First-principles data

Task: estimate the SevenNet-l3i5 (machine-learned potential) result for NaLiSe in F-43m.
Answer: lowest zone-center optical phonon frequency (negative if imaginary) 180.7 cm⁻¹

Task: estimate the optB86b-vdW result for a sheet of Tl2O in R-3m (2 layers).
Answer: ionization potential (IP) 4.9 eV

Task: estimate the WC result for a neutral O interstitial in SrSiO3 in Pm-3m (40-atom cell, from the pure elements) (remark: doubtful: it includes the strain energy of another functional's geometry).
Answer: defect formation enthalpy ΔH$_f$ 3.1 eV

Task: estimate the PBE result for the (001) surface of IrCoSi2 in P21 (13.7 Å film) (remark: doubtful: it includes the strain energy of another functional's geometry).
Answer: surface energy per unit area 1.5 J m⁻²